## wurtzite AlAs (P6<sub>3</sub>mc), [0001], [11-20] shear strain component = +1.5%
DFT (PBEsol) results
mean distance to the nearest neighbour: 2.454 Å
shortest distance from Al to its first shell of neighbours: 2.454 Å
longest distance from Al to its first shell of neighbours: 2.467 Å

## V<sub>6</sub>TaN<sub>7</sub> (R-3)
MACE-MPA-0 (machine-learned potential) results
remark: without LO-TO splitting
highest zone-center phonon frequency: 547 cm⁻¹

## MoW<sub>3</sub>Se<sub>8</sub> (P-6m2), keeping the W<sub>3</sub>MoS<sub>8</sub> lattice
rVV10 results
hole mass (harmonic mean over directions): 0.886 m_e
shear modulus (Hill average): 66.30 GPa
Young's modulus (Hill average): 166.1 GPa
elastic constant C11: 259.0 GPa
elastic constant C12: 65.54 GPa

## Cd<sub>2</sub>MgS<sub>3</sub> (P6<sub>3</sub>mc), -1% biaxial strain parallel to (10-10)
r2SCAN meta-GGA results
calculated band gap: 2.1 eV